Calculated properties

formula & space group & functional & remark & E_form [eV atom⁻¹] \\
\hline
Bi2RuAlO6 & P4/mmm & GGA-PBE & doubtful: it includes the strain energy of another functional's geometry & -1.37 \\